[TASK] interstitial H near the interface of amorphous SiO2 on amorphous InGaZnO4 (model 2), 4.0 Å into the amorphous SiO2 from interface 2, bonded to 1 O at charge +1, bonded to 1 Si at charge -1 (remark: one site in one model; shallow levels aren't counted; its depth differs with its charge): q for E_VBM ≤ E_F ≤ E_CBM in a-InGaZnO4 = 1 e
[r²SCAN+rVV10] bare (0001) face of ruthenium, full inhibitor layer of methoxytrimethylsilane (bound by SiMe3(OMe) → SiC4H11O* + ½ H2), 1.57 nm² surface unit cell, packing density 2.5 molecules/nm² (remark: this method missed its lab check on layers' densities and losses; a molecule has in effect broken): mean ΔE_rxn per molecule = -1.21 eV, re-adsorption reaction energy of the least strongly bound molecule = -0.82 eV
[r²SCAN with semicore states] In-Ga-Zn oxide (amorphous, 3:1:2 metal atomic ratio), O atom (bonded to 2 In and 2 Zn at 1.96 to 2.13 Å), defect-free, melt-quenched sample 4 (remark: such values missed their lab check; a learned potential made the glass): ¹⁷O quadrupole coupling C_Q (eQV_zz/h) = 0.90 MHz
[rev-vdW-DF2 with HSE06 band edges] wurtzite GaN in P63mc, Pt on Ga's site, with the pure elements as reservoirs (remark: not checked against measurements): formation energy ΔE_f with the Fermi level at the center of the bandgap = 5.68 eV, stable charge state q at midgap E_F = 0.00 e
[DFT-r2SCAN] monoclinic HfO2 in P2_1/c, monoclinic, Sr substituting for Hf, total spin moment of 2 μB in the +2 charge state and 1 μB in the +1 charge state, with a metastable structure in the +1 charge state (remark: one charge would lose its carrier to a band; such values missed their lab check): effective vibrational quantum ħΩ at charge +2 along the generalized coordinate Q between charge states +2 and +1 = 26 meV, energy released on relaxing charge state +1 from the equilibrium geometry of charge state +2 to its own = 1.01 eV, Huang–Rhys factor in charge state +1, starting from the geometry of charge state +2 = 26, effective vibrational quantum ħΩ at charge +1 along the generalized coordinate Q between charge states +2 and +1 = 32 meV, PL band width W(0 K) for electron capture by the +2 state = 0.43 eV
[scalar-relativistic MP2] an isolated pair of neutral Sc and Ba atoms, lowest electronic state found, relative to the separate atoms (remark: not checked against measurements): V(r = 1.5 Å) = 29.32 eV, V(r = 1.6 Å) = 20.33 eV, V(r = 1.8 Å) = 9.932 eV, V(r = 2.6 Å) = 1.508 eV
[r²SCAN on r²SCAN+rVV10 geometries] free-standing (001) slab of nonpolar orthorhombic (Pbcn) Hf0.5Zr0.5O2 with 6 cation layers, indexed using lattice parameters 5.0, 5.7 and 5.2 Å, alternating planes of hafnium and zirconium, uptake of 1 H2O per 28 Å² cell on each face (remark: not checked against measurements; sensitive to the arrangement of H): unsigned vacuum potential jump ΔV_vac between opposite faces = 0.00 eV
[LAK on r²SCAN geometries] amorphous In2O3, O atom (bonded to 3 In at 2.06 to 2.23 Å), defect-free, melt-quenched sample 3 (remark: such values missed their lab check; a learned potential made the glass; the sign means little, as η is near 1): ¹⁷O quadrupole coupling C_Q (eQV_zz/h) = 1.70 MHz
[a mean-field microkinetic model on optB88-vdW//rev-vdW-DF2 (worse than guessing on published processes)] thermal ALD of Al3Sc on Al/Sc-terminated Al3Sc(111) from Sc(acac)3, then AlI3, then H2, doses: 10 Pa for 2 s then 100 Pa for 10 s then 100 Pa for 10 s, with 5 s purges, acac: acetylacetonate (remark: this model missed its lab check; the model has no sink for the precursor's carbon, so any that stays limits growth; no growth of Al3Sc, with solid Sc2O3 favoured; that may be false, as this functional puts deposition too far uphill; not yet steady; the outcome rests on a by-product's vapour pressure, which is very unsure): net Al growth per cycle at 300 °C = -0.15 atoms/nm², net Sc growth per cycle at 300 °C = -0.043 atoms/nm²
[DFT-PBEsol] OH-terminated α-cristobalite SiO2(101) with 4.9 single Si-OH groups per nm², band of the Si-O stretch of OH bonded to Si (mixed with the motion of the slab's own bonds; the higher in wavenumber of 2 such; one mode per cell) at the reacting site after the step Hf-O-H* + ZrCl4 → Hf-O-ZrCl3* + HCl (earlier: HfCl4 binds at O-H and loses Cl as HCl, then H2O replaces the grafted group's Cl with OH, releasing HCl (three times)), lateral cell size 1.6 nm² (remark: the product may have lower forms): mean internuclear distance r of the bonds taking part in the stretch = 1.624 angstrom
[LC-ωPBE-D3(BJ)/SMD//B3LYP-D4] the aqueous cleavage of the Si-Cl bond of SiCl3-Cl by HF, 3 further explicit waters, etchant at 1 mol/L, associative path (remark: this method missed its lab check): G_rel of the reactant complex (RC) at 25 °C, with the infinitely separated reactants set to zero = 34.4 kJ/mol, G(TS1) − ΣG(isolated reactants) at 25 °C (Si–F bond formation and 2 H transfers) = 61.8 kJ/mol, G(adduct intermediate) − G(separated reactants) at 25 °C = 3.9 kJ/mol, Gibbs energy of the Si–Cl cleavage transition state (TS2) at 25 °C measured from the reactants at infinite separation = 19.2 kJ/mol, Gibbs free energy of the product complex relative to the separated reactants at 25 °C = -2.4 kJ/mol
[DFT-r2SCAN] amorphous InGaO_x (In/Ga = 1/1), In atom (neighbours O at 2.05, 2.15, 2.17, 2.21 and 2.21 Å; nearest metal Ga at 2.96 Å; 4.2 Å from the defect) at an O vacancy (charge +1; the missing O was bonded to 2 In and 1 Ga; nearest metals In at 2.0 Å, In at 3.0 Å, Ga at 3.1 Å, Ga at 3.2 Å and Ga at 3.3 Å) (remark: not checked against measurements; a learned potential made the glass; this method's Ga and In couplings were 30 to 70% too small in two measured radicals; the isotropic part lacks core polarization; this form is never the stable one in HSE06): isotropic part of the ¹¹⁵In hyperfine tensor = 66.5 MHz, A_min(¹¹⁵In) (hyperfine principal value of smallest magnitude) = 65.0 MHz, ¹¹⁵In HFCC (intermediate-magnitude principal component) = 65.1 MHz, principal ¹¹⁵In hyperfine coupling constant of greatest magnitude = 69.5 MHz
[r²SCAN+rVV10] (2×2)-O_fcc/Ir(111) at θ_O = 0.25, surface Ir atom (bonded to 9 Ir, and to O of the adsorbate; 1.2 Å below the adsorbate-free surface's top heavy atom) beside intact adsorbed AlMe2(OiPr), adsorption density 0.98 nm⁻² (remark: at best metastable, as a reacted form is lower): d_min(Ir–Ir) = 2.71 angstrom, longest Ir-Ir bond distance = 2.75 angstrom, substrate–adsorbate bond distance d(Ir–O) = 2.13 angstrom
[HSE06-D3(BJ)//r²SCAN+rVV10] bare hexagonal La2O3(0001), reaction SiMe3(NMe2) → SiMe3* + NMe2* (dissociative adsorption), 1.20 nm² cell (remark: not checked against measurements): ΔE_ads before reaction (negative if bound) = -1.20 eV, energy of reaction, from isolated reactants to product = -1.53 eV, energy of the product at the best site found, relative to the separated reactants = -1.55 eV
[r²SCAN+rVV10] vacancy-compensated Gd-doped Pca2₁ Hf0.5Zr0.5O2, Gd on 6.25% of cation sites and vacancies on 1.56% of O sites, (111) film, ε_xx = ε_yy = +3%, single SQS cell (Hf15Zr15Gd2O63): effective CN of Gd = 6.5, average bond distance of Gd to its bonded neighbors = 2.320 angstrom, effective CN of Hf = 6.5, average bond distance of Hf to its bonded neighbors = 2.141 angstrom, effective CN of Zr = 6.3, average bond distance of Zr to its bonded neighbors = 2.146 angstrom
[B2GP-PLYP-D3(BJ)//ωB97X-D3(BJ)] gas-phase dissociative electron attachment e⁻ + SiMe3(NiPr2) → SiMe2(NiPr2) + CH3⁻ (remark: not checked against measurements): thermodynamic threshold energy at 0 K = 3.81 eV
[DFT-r2SCAN] CaPdCd2 in Pnma, orthorhombic, at the r2SCAN equilibrium geometry, lattice constants ordered c < a < b: ballistic-limit conductance per cross-sectional area, current crossing the (111) plane = 0.452 ×10¹⁵ S/m²
[scalar-relativistic Hartree-Fock] isolated neutral Cs–Pb atom pair, state: lowest found, energy reference: free atoms (remark: not checked against measurements): V(r = 0.9 Å) = 629.3 eV, V(r = 1 Å) = 404.2 eV, V(r = 1.1 Å) = 264.5 eV
[RPBE//rev-vdW-DF2] reaction SiH3SiH2* → SiH3* + SiH2* on Si/Ti-terminated C54-TiSi2(131) (axes a < b < c) (remark: an adsorbate has partly split): activation energy from the adsorbed reactant = 0.08 eV
[rev-vdW-DF2//r²SCAN+rVV10] InF3(01-12) surface, reaction In(C2H5)* + 2 F* → In vacancy + InF2(C2H5)(g) at a top In atom (originally bonded to 6 F), lateral cell area of 1.17 nm² (remark: not checked against measurements; a state may be metastable): desorption energy of the etching product = 3.36 eV
[DD-PBE0] amorphous InSnZnO with metal composition In:Sn:Zn = 3:1:2 in atomic ratio (remark: a learned potential made the glass; not checked against measurements; larger cells give narrower gaps): theoretical bandgap with tail states included = 2.79 eV
[PBEsol on r²SCAN geometries] added Zn atom in a-SiN:H (H content 20 at.%), averaged over the lowest-energy site in each cell (remark: not checked against measurements; the glass is a bond-switching model; the guest binds to a flaw of the glass in some cells): E(0/2+) - E_VBM = 1.31 eV
[DFT-r2SCAN] ZrO2 in the monoclinic P21/c phase, pinned to the (011) surface mesh of the polar phase at -2% biaxial strain, own lowest-energy film orientation (remark: not checked against measurements): min(a_pc, b_pc, c_pc) = 5.164 angstrom, second-longest pseudocubic lattice parameter = 5.180 angstrom, longest edge of the pseudocubic cell = 5.419 angstrom
[RPBE ΔSCF on r²SCAN+rVV10 geometries] adsorbate-free Cu (111) facet, surface Cu atom (bonded to 12 Cu; 2.0 Å below the surface's top heavy atom; one of 16 alike): Cu 2p3/2 core-level binding energy relative to E_F (calibrated against one experimental peak) = 932.78 eV, binding energy offset of the copper 2p3/2 photoemission peak from the substrate's own peak = -0.03 eV